Compound, Space group, Case, Theory, Calculated band gap [eV]
Pb2MgSeTe2, P3m1, at 3 GPa, hybrid DFT (HSE06), 0.5